Computed values

Q: What does r2SCAN+U give for Ag1 Co1 O4 Pd1 (space group Imma, no. 74)?
A: The highest polar LO phonon frequency is 649 cm^-1.

Task: estimate the HSE06 + SOC result for p-type conduction in B1 F1 H4 N1 O4 P1 (space group P2₁3, no. 198) (remark: The holes are so heavy that they may hop rather than move in bands, which the calculation assumes).
Answer: maximum power factor divided by relaxation time at 300 K 4.6 ×10¹⁰ W/(m K² s), maximum power factor divided by relaxation time at 600 K 3.7 ×10¹⁰ W/(m K² s) and maximum power factor divided by relaxation time at 900 K 3.1 ×10¹⁰ W/(m K² s)